First-principles data

AlZnNi3Ge5 in Immm, #71 was studied in r2SCAN, quasi-harmonic to first order, where its average linear CTE at 300 K (r2SCAN) equals 15.1 10⁻⁶/K, its average linear thermal expansion coefficient from 300 to 1000 K calculated with r2SCAN equals 15.9 10⁻⁶/K, its r2SCAN-calculated mean Grüneisen constant at 300 K equals 1.99 and its thermal pressure coefficient αK_T at 300 K calculated with r²SCAN equals 5.29 MPa/K.